Simulation summary

formula & case & method & remark & result \\
\hline
Si(100)-(2×1), with one H on each dimer atom & bis(2,4-dimethylpentadienyl)ruthenium adsorbed, 1.18 nm² cell & r²SCAN+rVV10 & crowded by its periodic images & μ_cell(after adsorption) − μ_cell(before adsorption), positive for the positive end outward 0.31 e Å; ZPE correction to E_ads 0.00 eV; entropy of adsorption in the harmonic approximation at 250 °C and 1 bar -182 J/(mol K) \\
methylated amorphous SiO2 (a model of SiOCH), with 2.8 Si-CH3 and 1.4 OH per nm² & MoOCl4 adsorbed, 1.45 nm² cell & r²SCAN+rVV10 & one patch of a glass that a learned potential made; the slab may have a lower form & μ_cell(after adsorption) − μ_cell(before adsorption), positive for the positive end outward -0.39 e Å; ZPE correction to E_ads 0.03 eV; entropy of adsorption in the harmonic approximation at 250 °C and 1 bar -182 J/(mol K) \\
(111) face of TiN with a complete NH adlayer in the bulk-continuation nitrogen sites & H2 adsorbed, 0.93 nm² cell & r²SCAN+rVV10 & - & μ_cell(after adsorption) − μ_cell(before adsorption), positive for the positive end outward -0.01 e Å; adsorbate-induced work function shift 0.01 eV; ZPE correction to E_ads 0.05 eV; entropy of adsorption in the harmonic approximation at 250 °C and 1 bar -71 J/(mol K) \\
a-TiO2 (4.1 OH/nm²) & bis(cyclopentadienyl)ruthenium adsorbed, 1.46 nm² cell & r²SCAN+rVV10 & one patch of a glass that a learned potential made & μ_cell(after adsorption) − μ_cell(before adsorption), positive for the positive end outward 0.29 e Å; ZPE correction to E_ads 0.04 eV; entropy of adsorption in the harmonic approximation at 250 °C and 1 bar -161 J/(mol K) \\
amorphous Si2N2O with 1.7 NH2, 3.4 OH and 3.4 NH per nm² & (tert-butyl)phosphine adsorbed, 1.18 nm² cell & r²SCAN+rVV10 & one patch of a glass that a learned potential made; the slab has a lower form & μ_cell(after adsorption) − μ_cell(before adsorption), positive for the positive end outward 0.19 e Å; ZPE correction to E_ads 0.02 eV; entropy of adsorption in the harmonic approximation at 250 °C and 1 bar -152 J/(mol K) \\
a-Al2O3 (7.2 OH/nm²) & ethanol adsorbed, 1.11 nm² cell & r²SCAN+rVV10 & one patch of a glass that a learned potential made; the slab has a lower form & μ_cell(after adsorption) − μ_cell(before adsorption), positive for the positive end outward 0.43 e Å; ZPE correction to E_ads 0.07 eV; entropy of adsorption in the harmonic approximation at 250 °C and 1 bar -171 J/(mol K) \\
bare Si0.5Ge0.5(100), with buckled dimers (p(2×2)) & GeCl4 adsorbed, 1.22 nm² cell & r²SCAN+rVV10 & one random arrangement of the alloy & μ_cell(after adsorption) − μ_cell(before adsorption), positive for the positive end outward 0.14 e Å; ZPE correction to E_ads 0.01 eV; entropy of adsorption in the harmonic approximation at 250 °C and 1 bar -148 J/(mol K) \\
bare cubic TaN(100), distorted & MoO2Cl2 adsorbed, 1.54 nm² cell & r²SCAN+rVV10 & the ideal slab's distortion is peculiar to this cell & μ_cell(after adsorption) − μ_cell(before adsorption), positive for the positive end outward -0.70 e Å; adsorbate-induced work function shift 0.73 eV; ZPE correction to E_ads 0.05 eV; entropy of adsorption in the harmonic approximation at 250 °C and 1 bar -222 J/(mol K) \\
a-Ta2O5 (4.7 OH/nm²) & dichlorobis(cyclopentadienyl)hafnium adsorbed, 1.27 nm² cell & r²SCAN+rVV10 & one patch of a glass that a learned potential made; the slab has a lower form & μ_cell(after adsorption) − μ_cell(before adsorption), positive for the positive end outward 0.00 e Å; ZPE correction to E_ads 0.03 eV; entropy of adsorption in the harmonic approximation at 250 °C and 1 bar -201 J/(mol K) \\
amorphous Si3N4 with 4.3 NH2 and 4.3 NH per nm² & (dimethylamino)dimethyl(3,3,3-trifluoropropyl)silane adsorbed, 1.16 nm² cell & r²SCAN+rVV10 & one patch of a glass that a learned potential made; the slab has a lower form & μ_cell(after adsorption) − μ_cell(before adsorption), positive for the positive end outward 0.10 e Å; ZPE correction to E_ads 0.04 eV; entropy of adsorption in the harmonic approximation at 250 °C and 1 bar -206 J/(mol K) \\
a-HfO2 (6.7 OH/nm²) & MoOCl4 adsorbed, 1.19 nm² cell & r²SCAN+rVV10 & includes a rearrangement of the surface; one patch of a glass that a learned potential made & μ_cell(after adsorption) − μ_cell(before adsorption), positive for the positive end outward -0.43 e Å; ZPE correction to E_ads 0.02 eV \\
clean Co(0001) & acetylacetone (enol) adsorbed, 0.84 nm² cell & r²SCAN+rVV10 & - & μ_cell(after adsorption) − μ_cell(before adsorption), positive for the positive end outward 0.52 e Å; adsorbate-induced work function shift -1.10 eV; ZPE correction to E_ads -0.03 eV; entropy of adsorption in the harmonic approximation at 250 °C and 1 bar -207 J/(mol K) \\
clean W(110) & thiophene adsorbed, 1.13 nm² cell & r²SCAN+rVV10 & - & μ_cell(after adsorption) − μ_cell(before adsorption), positive for the positive end outward 0.48 e Å; adsorbate-induced work function shift -0.78 eV; ZPE correction to E_ads -0.03 eV; entropy of adsorption in the harmonic approximation at 250 °C and 1 bar -191 J/(mol K) \\
hydroxylated monoclinic ZrO2(-111), with 4.5 bridging OH per nm² & H2O adsorbed on a full inhibitor layer of aniline (bound by aniline + OH* → C6H6N* + H2O; 2.3 per nm²), 1.33 nm² cell & r²SCAN+rVV10 & - & μ_cell(after adsorption) − μ_cell(before adsorption), positive for the positive end outward 0.20 e Å; ZPE correction to E_ads 0.12 eV; entropy of adsorption in the harmonic approximation at 250 °C and 1 bar -147 J/(mol K) \\
OH-covered wurtzite CoO(0001) (5.7 bridging OH/nm²) as a model for the native oxide on Co & MoF6 adsorbed, 1.40 nm² cell & r²SCAN+rVV10 & includes a rearrangement of the surface & μ_cell(after adsorption) − μ_cell(before adsorption), positive for the positive end outward -0.75 e Å; ZPE correction to E_ads 0.06 eV; entropy of adsorption in the harmonic approximation at 250 °C and 1 bar -177 J/(mol K) \\
clean Mo(110) & H2 adsorbed on a full inhibitor layer of (dimethylamino)trimethylsilane (bound by SiMe3(NMe2) → SiC5H14N* + ½ H2; 2.0 per nm²), 1.54 nm² cell & r²SCAN+rVV10 & - & μ_cell(after adsorption) − μ_cell(before adsorption), positive for the positive end outward 0.09 e Å; adsorbate-induced work function shift -0.11 eV; ZPE correction to E_ads 0.07 eV; entropy of adsorption in the harmonic approximation at 250 °C and 1 bar -111 J/(mol K) \\